First-principles data

According to r2SCAN with semicore states, a Zn atom (bonded to 5 O at 1.98 to 2.26 Å) in low-density a-InGaZnO4 (ρ = 4.75 g/cm³) (quenched sample no. 8, free of defects) (remark: such values missed their lab check; a learned potential made the glass) has a quadrupole coupling C_Q of ⁶⁷Zn of 22.4 MHz.
According to DD-PBE0, F_i defect in amorphous Ga-Zn oxide, cation ratio Ga:Zn = 5:1 (fluoride site at q = -1, F–Ga bond lengths 2.08 and 2.13 Å, Fermi level at the CBM, referenced to ½F2) (remark: a learned potential made the glass; not checked against measurements; one site in one model) has a formation energy (charge -1) of -4.55 eV.
According to LC-ωPBE, a near-interface Ga dangling bond backed by three N, SiO2 on the polar faces of Al0.25Ga0.75N (0.6 Å into the Al0.25Ga0.75N from interface 1, the metal face, (0001), of Al0.25Ga0.75N against SiO2, total charge 0, reaction: Ga• + H2O → Ga-OH + H) (remark: one path at one site in one model; the released atom ends up bonded, not free; an end point may not be fully relaxed; may include a change elsewhere in the stack; more than one step, with one saddle converged; no saddle lies above both ends; not checked against measurements) has an energy of the transition state relative to the neutral dangling bond alone and H2O in the gas of 0.46 eV.
According to r2SCAN with HSE06 band edges, B on Hf's site in HfZrO4 [P21] (an ordered alloy) (remark: a charge may not be stable; the host's gap may be too narrow; the carriers probably lie mostly on the host's atoms; this method missed its lab check) has a transition level above valence band (+2/+1) of 0.76 eV and a transition level below conduction band (+2/+1) of 4.95 eV.